DFT results

Crystal & Symmetry & Theory & Reflectivity for light of wavelength 450 nm [%] & Reflectivity for light of wavelength 550 nm [%] & Reflectivity for light of wavelength 633 nm [%] & Reflectivity for light of wavelength 650 nm [%] \\
\hline
SnRuPr & #62 & DFT (r2SCAN) & 49 & 47 & 46 & 47 \\
InCa$_2$Ge & #38 & DFT (r2SCAN) & 46 & 44 & 50 & 49 \\
CaAu11Sn & C2/m & DFT (r2SCAN) & 52 & 68 & 74 & 75 \\
Zn$_2$Pt$_9$Ta & #123 & DFT (r2SCAN) & 65 & 65 & 62 & 61 \\